Crystal, Space group, System, Method, Result
InGa2BSb3P, Cm, +1% biaxial strain in the (010) plane, CAM-B3LYP, E_strain 2.589 meV/atom; mean in-plane normal stress in the tension-positive convention 1.659 GPa
NbScSrBaO6, Cm, "(001) biaxial strain, ε = +1%", r2SCAN+D3(BJ)-ATM, "frequency of the lowest Γ-point optical mode (negative values denote imaginary frequencies) -25.14 cm⁻¹; mean high-frequency relative permittivity 4.633; n_avg (long-wavelength limit, mean over directions) 2.152"
SnGa2CdAs4, I-42m, -, HISS, calculated band gap Eg 1.00 eV
Cs2Ag2HfSe3S, P1, -, PET-OMAD-S (machine-learned potential), mean atomic volume 29.8 A^3/atom